C on O's site near the interface of amorphous HfO2 on amorphous InGaZn4O7 (0.2 Å into the amorphous HfO2 from interface 1) was studied in TASK (remark: one site in one model; a metastable level in HSE06; the same calculation in HSE06 missed its lab check), where its E<sub>t</sub> − E<sub>v</sub> (-1/-2), a-InGaZn<sub>4</sub>O<sub>7</sub> equals 1.57 eV.
Within TASK, nitrogen on the oxygen site near the interface of a-Al<sub>2</sub>O<sub>3</sub> on a-InGaZn<sub>4</sub>O<sub>7</sub> (mixed Al/Zn coordination (2 Al, 2 Zn), 0.0 Å inside a-Al<sub>2</sub>O<sub>3</sub> from interface 1) (remark: one site in one model; the glass itself may hold the carrier; includes a wider rearrangement of the stack; not converged with the cell's size; the same calculation in HSE06 missed its lab check) is found to have an E<sub>t</sub> − E<sub>v</sub> (+2/+1), a-InGaZn<sub>4</sub>O<sub>7</sub> of 0.61 eV.